Simulation summary

r2SCAN+rVV10 run on Ba2PdBi5 (I4mm, #107) finished: Drude plasma frequency = 3.77 eV, v_F,rms = 6.72 ×10⁵ m/s, interconnect figure of merit ρλ = 25.0 ×10⁻¹⁶ Ω m², minimum plasma frequency = 3.04 eV, maximum plasma energy ħω_p = 4.08 eV, resistivity scaling figure of merit ρλ for the best axis = 21.8 ×10⁻¹⁶ Ω m²
r2SCAN run on Ti3Pd3GeSi2 (P-62m, #189) finished: Drude plasma frequency = 1.45 eV, v_F,rms = 1.40 ×10⁵ m/s, interconnect figure of merit ρλ = 38.9 ×10⁻¹⁶ Ω m², minimum plasma frequency = 1.23 eV, maximum plasma energy ħω_p = 1.81 eV, resistivity scaling figure of merit ρλ for the best axis = 29.5 ×10⁻¹⁶ Ω m²
r2SCAN run on Cu3Au4Ga (Pmma, #51) finished: Drude plasma frequency = 7.17 eV, v_F,rms = 10.2 ×10⁵ m/s, interconnect figure of merit ρλ = 10.2 ×10⁻¹⁶ Ω m², minimum plasma frequency = 6.86 eV, maximum plasma energy ħω_p = 7.44 eV, resistivity scaling figure of merit ρλ for the best axis = 9.62 ×10⁻¹⁶ Ω m²
r2SCAN+rVV10 run on Y5IrTe4 (I4/mmm, #139) finished: Drude plasma frequency = 3.18 eV, v_F,rms = 4.46 ×10⁵ m/s, interconnect figure of merit ρλ = 25.1 ×10⁻¹⁶ Ω m², minimum plasma frequency = 0.93 eV, maximum plasma energy ħω_p = 3.84 eV, resistivity scaling figure of merit ρλ for the best axis = 17.6 ×10⁻¹⁶ Ω m²
r2SCAN+U run on Ba2ZnFeO6 (Fm-3m, #225) finished: Drude plasma frequency = 1.80 eV, v_F,rms = 1.60 ×10⁵ m/s, interconnect figure of merit ρλ = 26.2 ×10⁻¹⁶ Ω m², transport spin polarization = -94 %
r2SCAN run on FeIr5 (Cmmm) finished: Drude plasma frequency = 4.49 eV, v_F,rms = 3.71 ×10⁵ m/s, interconnect figure of merit ρλ = 10.2 ×10⁻¹⁶ Ω m², minimum plasma frequency = 3.98 eV, maximum plasma energy ħω_p = 4.94 eV, resistivity scaling figure of merit ρλ for the best axis = 8.17 ×10⁻¹⁶ Ω m²
r2SCAN run on Ag2Zn4Al (R-3m) finished: Drude plasma frequency = 7.24 eV, v_F,rms = 10.3 ×10⁵ m/s, interconnect figure of merit ρλ = 10.7 ×10⁻¹⁶ Ω m², minimum plasma frequency = 6.75 eV, maximum plasma energy ħω_p = 8.13 eV, resistivity scaling figure of merit ρλ for the best axis = 9.59 ×10⁻¹⁶ Ω m²
r2SCAN+rVV10 run on Y5Ga2Sb2 (Cmce, #64) finished: Drude plasma frequency = 1.30 eV, v_F,rms = 2.21 ×10⁵ m/s, interconnect figure of merit ρλ = 71.0 ×10⁻¹⁶ Ω m², minimum plasma frequency = 0.96 eV, maximum plasma energy ħω_p = 1.50 eV, resistivity scaling figure of merit ρλ for the best axis = 52.3 ×10⁻¹⁶ Ω m²